DFT results

## BF3 adsorbed on low-cristobalite SiO2(101) with a surface F density of 4.9 nm⁻², adsorbed without dissociation, 0.61/nm²
ωB97M-V//r2SCAN+rVV10 results
remark: not checked against measurements
adsorption energy E_ads (negative = exothermic): -0.26 eV

## aqueous cleavage of the Si-Si bond of Si(OH)F-Si on an edge of a ten-atom cage cut from silicon and capped with H, as on a (100) face (a cluster model of silicon) by acid hydrolysis with H3O⁺, 3 further explicit waters, etchant at 1 mol/L, a second alternative to the lowest path found, direct path with no adduct
r2SCAN-D4/SMD//B3LYP-D4 results
remark: this method missed its lab check; probably too high, as the hydronium must stay beside the bond
ΔG‡(25 °C, largest rise from reactants or any earlier minimum): 124.7 kJ mol⁻¹

## borophosphosilicate glass with three B and two P to 14 Si (modelled as Si28B6P4O75), reaction P-O + HCl → P-Cl + H-O of one molecule with one P-O bond, at one 1.57 Å bond picked for a low transition state, with the attacked P bonded to 4 O, and the leaving O to 1 P and 1 Si at an angle of 151° to the bond
r2SCAN+rVV10 results
remark: this method missed its lab check on reaction energies; the glass is a bond-switching model
reaction free energy (25 °C, 1 bar of each gas): 0.38 eV
reaction free energy (400 °C, 1 bar of each gas): 0.96 eV
reaction free energy (900 °C, 1 bar of each gas): 1.71 eV

## gallium nitride, Ge incorporated on the Ga sublattice adjacent to the N self-interstitial (Ge_Ga–N_i), charge +1, C1 but nearly Cs symmetry, local vibrational mode: the highest of 4, mainly a stretch of N-N
HSE06 at r2SCAN's lattice results
ω_harm: 1338 cm-1

## F-43m CdTe host with copper incorporated at 6.25% of the cadmium lattice positions (9.0×10²⁰ cm⁻³), neutral dopant repeated periodically, cell clamped at the dopant-free r2SCAN+rVV10 lattice, SO coupling ignored
r2SCAN meta-GGA results
remark: the same calculation in HSE06 missed its lab check; the mass is rough, as the band is strongly mixed
hole conductivity effective mass: 0.675 m_e
Drude plasma frequency: 1.36 eV

## Pd_4/O-TiN(111) (full O layer on the next N sites), unreacted with the surface
r2SCAN+rVV10 results
remark: this method missed its lab check; an idealized termination
E(heaped or upright) − E(flat-lying): -1.08 eV

## bare Ta(110), ordered monolayer of the carboxylic acid C12H22O2 (R-COOH → RCOO* + ½ H2, R = undec-10-enyl)
optB88-vdW on rev-vdW-DF2 geometries results
remark: this kind of calculation missed its lab check; at one density or more, a carboxylate has bent over, and binds through its carbon too
grafting density giving the lowest per-molecule energy (of 3.72, 4.35 and 5.21): 3.72 molecules/nm²

## O interstitial adjacent to the As-terminated In0.5Ga0.5As(001)/Al2O3 interface, 3.1 Å into the In0.5Ga0.5As from interface 1, the upper As-terminated (001) face of In0.5Ga0.5As against Al2O3, bonded to 1 As + 1 Ga at charge 0, bonded to 1 Al + 1 Ga at charge -2, Fermi level at the VBM of In0.5Ga0.5As, against O2 molecules
HISS results
remark: one site in one model; not converged with the cell's size; its depth differs with its charge; not checked against measurements
ΔEf, charge state -1: -0.65 eV

## clean Si0.75Ge0.25(001) with the 2×1 reconstruction, band of the bend of SiH bonded to Ge and two Si (2 modes per cell) at the reacting site after the step SiH4(g) → SiH3* + H* (at the two atoms of one dimer (bare Si and bare Si)), cell area 2.4 nm²
r2SCAN+rVV10 results
remark: not checked against measurements; the product may have lower forms
infrared intensity I⊥ (per cell, field perpendicular to the surface plane): 0.3 km/mol

## interstitial O near the interface of amorphous Al2O3 on amorphous InGaZnO4, 4.4 Å into the amorphous InGaZnO4 from interface 1, bonded to 2 O at charge +2, bonded to 2 Ga + 1 Zn at charge -2
HSE06 hybrid DFT results
remark: one site in one model; a metastable level; the glass itself may hold the carrier; the defect moves or rebonds away from this site; not converged with the cell's size; this method missed its lab check; includes rebonding
mass-weighted displacement ΔQ between charge states 0 and -1: 7.9 amu^½ Å

## TiSi2 (space group Cmcm), interstitial H next to a vacancy of Ti
DFT (PBEsol) results
remark: not checked against measurements
defect formation energy relative to the lowest-energy H site at the Ti-rich limit where a native defect becomes spontaneous: 2.94 eV
defect formation energy relative to the lowest-energy H site at the Si-rich limit where a native defect becomes spontaneous: 0.00 eV
defect formation energy relative to the lowest-energy H site, with chemical potentials halfway between their extremes: 1.05 eV

## MoS2 in the monolayer limit, one impact of a neutral 50 eV Ar atom, θi = 55° from the normal, impact parameters b1 = 1.18 Å and b2 = 1.53 Å (both top-layer S), Ts = 0 K, at F_max on the projectile
PBEsol on r2SCAN geometries results
remark: not checked against measurements; one trajectory, not a mean
E_pot relative to the resting slab plus the isolated projectile: 10.49 eV